Calculated properties

We ran HSE06 on C17H23 (space group P-3) and found that its theoretical lowest direct bandgap is 3.10 eV.
When Ca2 O1 S1 (space group #166) is calculated with HSEsol, the theoretical lowest direct bandgap is 4.03 eV, the crystallographic density Dx is 3.03 g/cm³ and the ΔE vs. competing phases is 149 meV/atom.
We ran HSE06 on calcite-type aluminum orthoborate (space group #167) and found that its theoretical lowest direct bandgap is 8.07 eV.
We ran HSE06 on CuSiB6 (space group Cmce) and found that its theoretical lowest direct bandgap is 1.96 eV.
We ran HSE06 on As1 N15 Si12 (space group #143) and found that its theoretical lowest direct bandgap is 4.91 eV, its theoretical Eg (with SOC) is 4.89 eV, its crystallographic density Dx is 3.42 g/cm³ and its ΔE vs. competing phases is 97 meV/atom.
We ran HSE06 on K2NiF4-type Ba₂ZrS₄ and found that its theoretical lowest direct bandgap is 1.48 eV and its theoretical Eg (with SOC) is 1.32 eV.
We ran HSE06 on LiBa3TeF5 (space group P4/nmm) and found that its theoretical lowest direct bandgap is 3.49 eV and its theoretical Eg (with SOC) is 3.20 eV.
We ran HSE06 on Cs5 Pt1 Rb1 Te2 (space group #38) and found that its theoretical lowest direct bandgap is 2.38 eV.
When Bi2 O5 Sr2 (space group #11) is calculated with HSE06, the theoretical lowest direct bandgap is 3.34 eV, the theoretical Eg (with SOC) is 3.23 eV, the crystallographic density Dx is 6.47 g/cm³ and the ΔE vs. competing phases is -29 meV/atom. Measurements on Bi2 O5 Sr2 (phase not stated) find a density of 6.628 g/cm³ (from XRD lattice parameters).
When NaBiSiO5 (space group Pna21) is calculated with HSE06, the theoretical lowest direct bandgap is 2.88 eV.
We ran HSE06 on La6WO12 (space group R-3) and found that its theoretical lowest direct bandgap is 4.75 eV, its crystallographic density Dx is 6.64 g/cm³ and its ΔE vs. competing phases is -7 meV/atom.
When Be3 O4 Pb1 (space group #190) is calculated with HSE06, the theoretical lowest direct bandgap is 4.48 eV and the theoretical Eg (with SOC) is 3.85 eV.
We ran HSE06+D3 on ordered Ge₀.₁Si₀.₉ (space group #160) and found that its theoretical lowest direct bandgap is 1.76 eV, its theoretical Eg (with SOC) is 0.84 eV and its ΔE vs. competing phases is 16 meV/atom.
We ran HSE06 on Ca₂NBr (calcium nitride bromide) (space group #166) and found that its theoretical lowest direct bandgap is 3.55 eV and its theoretical Eg (with SOC) is 3.53 eV.
When MgP2 (space group P41212) is calculated with HSE06, the theoretical lowest direct bandgap is 2.23 eV.
We ran HSE06 on I2 Mg2 S1 (space group #164) and found that its theoretical lowest direct bandgap is 3.59 eV.